Cu2NiY [R3m, no. 160] | r2SCAN meta-GGA | nearest-neighbour Ni–Cu distance: 2.38 Å | NN Cu–Cu separation: 2.43 Å | nearest-neighbour Y–Cu distance: 2.74 Å
Al3Co2Hf3Rh [P-62m, no. 189] | r2SCAN meta-GGA | nearest-neighbour Rh–Al distance: 2.50 Å | nearest-neighbour Co–Al distance: 2.61 Å | nearest-neighbour Hf–Co distance: 2.71 Å
MgSe2Zn [Pnma, no. 62] | r2SCAN+rVV10 | nearest-neighbour Zn–Se distance: 2.40 Å | nearest-neighbour Mg–Se distance: 2.53 Å
CrCu5Pd6 [Cmmm, no. 65] | r2SCAN meta-GGA | nearest-neighbour Pd–Cu distance: 2.58 Å | nearest-neighbour Cr–Pd distance: 2.60 Å
BiCl6LiSn [P-31c, no. 163] | r2SCAN+rVV10 | nearest-neighbour Li–Cl distance: 2.57 Å | nearest-neighbour Bi–Cl distance: 2.71 Å | nearest-neighbour Sn–Cl distance: 2.84 Å
Cl7Tl3V2 [Cmmm, no. 65] | r2SCAN+U+rVV10 | nearest-neighbour V–Cl distance: 2.44 Å | nearest-neighbour Tl–Cl distance: 3.32 Å
Co4TaZn [F-43m, no. 216] | r2SCAN meta-GGA | NN Co–Co separation: 2.34 Å | nearest-neighbour Co–Zn distance: 2.76 Å | nearest-neighbour Ta–Co distance: 2.76 Å
Cl18Ta6Th [R-3, no. 148] | r2SCAN+rVV10 | nearest-neighbour Ta–Cl distance: 2.45 Å | nearest-neighbour Th–Cl distance: 2.69 Å